one Sc atom on a free-standing 1H-WSe₂ monolayer with a top-bottom Se vacancy pair at the closest possible separation, adsorbed state, relaxed; r2SCAN+rVV10; Q_B(Sc): 1.36 e; m_Hirshfeld(Sc): 0.44 Bohr magnetons; total magnetic moment: 1 Bohr magnetons; shortest Sc-W distance: 2.72 Å; shortest Sc-Se distance: 2.96 Å
interstitial Sc in a-SiCN:H with 39 at.% H, q = 0, average of the lowest-energy sites of the cells; r2SCAN (remark: the glass is a bond-switching model); Q_B(Sc): 1.59 e; total magnetic moment: 1 Bohr magnetons
single Sc atom on suspended graphene with one C vacancy and N substituted at all 3 rim sites, adsorbed state, relaxed; r2SCAN+rVV10 (remark: an electronic state is unsure); Q_B(Sc): 1.76 e; m_Hirshfeld(Sc): 0.54 Bohr magnetons; total magnetic moment: 0.92 Bohr magnetons; shortest Sc-N distance: 2.00 Å
cubic Sc₂O₃, complex formed by F at the O position and a H interstitial, q = 0; r2SCAN; Bader effective charge of an individual Sc atom at a distance of 0.5 Å from the defect center: 2.03 e; Bader effective charge of an individual O atom at a distance of 1.7 Å from the defect center: -1.36 e; Bader effective charge of an individual O atom at a distance of 2.1 Å from the defect center: -1.37 e; Bader effective charge of an individual O atom at a distance of 2.6 Å from the defect center: -1.35 e; Bader effective charge of an individual Sc atom at a distance of 3.3 Å from the defect center: 2.06 e; Bader effective charge of an individual Sc atom at a distance of 3.4 Å from the defect center: 2.08 e
SiC in P63mc, Sc on Si's site at the single Shockley stacking fault (3,1) on (0001), 4H polytype, Zhdanov numbers counted towards the Si face, charge -1; r2SCAN (VASP); Bader charge on Sc at the site closest to the fault plane: 1.7 e; minimum Sc–C separation for the site nearest the fault plane: 2.101 Å; off-site shift Δr(Sc) at the site closest to the fault: 0.01 Å; net atomic charge of Sc from Bader analysis, far from the fault: 1.7 e; d_min(Sc–C) far from the fault: 2.107 Å; off-site shift Δr(Sc) at a site remote from the fault: 0.07 Å
scandium interstitial in amorphous Si₃N₄, q = +3, average of the lowest-energy sites of the cells; r2SCAN (remark: a learned potential made the glass; the guest binds to a flaw of the glass in some cells); Q_B(Sc): 1.98 e; total magnetic moment: 0 Bohr magnetons
AlN in P6₃mc, cleavage through a sheet of Sc on Al sites in the (10-10) plane, wurtzite phase, Sc areal density 1.62 nm⁻² (1 per 4 in-plane primitive cells), neutral supercell, cleavage plane between atomic layers separated by 1.79 Å, mixed Al/N termination on each side, Sc in the uncleaved crystal; r2SCAN; net Bader charge of scandium: 1.87 e; minimum Sc-N distance: 2.04 Å; dilation normal to the plane of the sheet: 0.07 Å